MgCdTe2 (P3m1) by PBE+D4 (remark: doubtful: it includes the strain energy of another functional's geometry) -> heat of formation -0.60 eV atom⁻¹